Simulation summary

According to r²SCAN+rVV10, La$_5$AlTe$_4$ (I4/m) has a ρλ along the worst axis of 33.2 ×10⁻¹⁶ Ω m².
According to DFT-r2SCAN, HfIr (Cmcm) has a ρλ along the worst axis of 70.9 ×10⁻¹⁶ Ω m².
According to DFT-r2SCAN, Fe$_4$Ni$_5$ (I4/mmm) has a ρλ along the worst axis of 10.6 ×10⁻¹⁶ Ω m² and a spin polarization of the current of 85 %.
According to DFT-r2SCAN, Cu$_{15}$Al$_4$Sn (P4/mmm) has a ρλ along the worst axis of 10.6 ×10⁻¹⁶ Ω m².
According to r²SCAN+rVV10, YMnB (P4/nmm) has a ρλ along the worst axis of 20.3 ×10⁻¹⁶ Ω m² and a spin polarization of the current of 23 %.
At the DFT-r2SCAN level, Y$_3$Pd$_2$Ga$_9$ (Immm) shows a ρλ along the worst axis of 45.9 ×10⁻¹⁶ Ω m².
According to DFT-r2SCAN, HfTi$_3$Al$_3$ (P6$_3$/m) has a ρλ along the worst axis of 41.0 ×10⁻¹⁶ Ω m².
According to DFT-r2SCAN, La$_5$Sc$_4$ (I4/mmm) has a ρλ along the worst axis of 21.8 ×10⁻¹⁶ Ω m² and a spin polarization of the current of 11 %.
According to DFT-r2SCAN, Dy$_2$Pd$_2$In (P4/mbm) has a ρλ along the worst axis of 21.8 ×10⁻¹⁶ Ω m².
At the DFT-r2SCAN level, CaIr2Ge2 (P4/nmm) shows a ρλ along the worst axis of 52.4 ×10⁻¹⁶ Ω m².
According to DFT-r2SCAN, Ca$_4$NiZn (C2/c) has a ρλ along the worst axis of 33.3 ×10⁻¹⁶ Ω m² and a spin polarization of the current of -1 %.
According to DFT-r2SCAN, Ti4IrZn (C2/m) has a ρλ along the worst axis of 33.1 ×10⁻¹⁶ Ω m².
According to DFT-r2SCAN, Fe$_2$Pd$_8$Bi (C2/m) has a ρλ along the worst axis of 21.4 ×10⁻¹⁶ Ω m² and a spin polarization of the current of 41 %.
According to DFT-r2SCAN, Hf3Pd4In2 (P-3m1) has a ρλ along the worst axis of 33.0 ×10⁻¹⁶ Ω m².
According to DFT-r2SCAN, Ca$_3$Ni$_7$B$_2$ (R$\bar{3}$m) has a ρλ along the worst axis of 50.5 ×10⁻¹⁶ Ω m².
At the DFT-r2SCAN level, Mg$_4$Rh$_5$Ir (P4/mmm) shows a ρλ along the worst axis of 106 ×10⁻¹⁶ Ω m².
According to DFT-r2SCAN, ScNi$_6$Sn$_6$ (P6/mmm) has a ρλ along the worst axis of 24.0 ×10⁻¹⁶ Ω m².
At the DFT-r2SCAN level, CuZn3Ga (Cmcm) shows a ρλ along the worst axis of 16.6 ×10⁻¹⁶ Ω m².
According to DFT-r2SCAN, Mg4In5Ga (P-1) has a ρλ along the worst axis of 12.4 ×10⁻¹⁶ Ω m².
According to DFT-r2SCAN, LuCoSi (Pnma) has a ρλ along the worst axis of 46.3 ×10⁻¹⁶ Ω m².
According to DFT-r2SCAN, LaPt$_4$ZnAl$_2$ (R$\bar{3}$m) has a ρλ along the worst axis of 28.7 ×10⁻¹⁶ Ω m².
At the DFT-r2SCAN level, TaNb$_2$ (Cmmm) shows a ρλ along the worst axis of 5.60 ×10⁻¹⁶ Ω m².
At the DFT-r2SCAN level, Sr2PdInO6 (P21/c) shows a ρλ along the worst axis of 65.4 ×10⁻¹⁶ Ω m² and a spin polarization of the current of -98 %.
At the DFT-r2SCAN level, Ba$_3$CuAu$_3$ (Imm2) shows a ρλ along the worst axis of 27.1 ×10⁻¹⁶ Ω m².
At the DFT-r2SCAN level, Ba3BiSc2O9 (P-3m1) shows a ρλ along the worst axis of 96.3 ×10⁻¹⁶ Ω m² and a spin polarization of the current of -100 %.
At the r²SCAN+rVV10 level, Cr$_3$RhTe$_8$ (R$\bar{3}$m) shows a ρλ along the worst axis of 44.4 ×10⁻¹⁶ Ω m² and a spin polarization of the current of 14 %.
At the DFT-r2SCAN level, UCoAs$_2$ (P4/nmm) shows a ρλ along the worst axis of 82.7 ×10⁻¹⁶ Ω m² and a spin polarization of the current of -67 %.
According to DFT-r2SCAN, MgNi$_5$Sb (P4/mmm) has a ρλ along the worst axis of 19.8 ×10⁻¹⁶ Ω m².
According to DFT-r2SCAN, CaMgCu$_2$ (R$\bar{3}$m) has a ρλ along the worst axis of 19.2 ×10⁻¹⁶ Ω m².
According to r²SCAN+rVV10, SnSb2Te3 (P-3m1) has a ρλ along the worst axis of 38.5 ×10⁻¹⁶ Ω m².
At the DFT-r2SCAN level, YRh2Sn4 (Pnma) shows a ρλ along the worst axis of 117 ×10⁻¹⁶ Ω m².
At the DFT-r2SCAN level, Y$_3$AsSe$_2$ (Immm) shows a ρλ along the worst axis of 18.8 ×10⁻¹⁶ Ω m².